First-principles data

crystal, case, theory, remark, result
Zn + Pd system (two neutral atoms in free space), "lowest electronic state found, positive if the Pd end is positive", scalar-relativistic r²SCAN, -, dipole moment at a separation of 0.7 Å -0.10 D; dipole moment at a separation of 0.8 Å -0.06 D; dipole moment at a separation of 0.9 Å -0.24 D; dipole moment at a separation of 1 Å -0.41 D; dipole moment at a separation of 1.1 Å -0.25 D; dipole moment at a separation of 1.2 Å 0.34 D
Si0.75Ge0.25(001)-2×1 with co-adsorbed H on surrounding sites, "reaction Cl* + H* → HCl(g) (recombinative desorption) at neighbouring atoms of two dimers in one row (Si-Cl and Si-H), 2.41 nm² cell", HSE06-D3(BJ)//r²SCAN+rVV10 with a CCSD(T) cluster correction, r2SCAN+rVV10 missed its lab check on barriers; a lower path may exist; one random arrangement of the alloy; the saddle may be that of another motion, "barrier height 3.26 eV; barrier for the back reaction of the adsorbed products 0.05 eV; overall barrier height, largest energy difference between any state and a later, higher one, counting desorption 3.26 eV"